Computed values

[r2SCAN meta-GGA] GeSi2O6 (C2, #5): calculated min. direct gap = 5.676 eV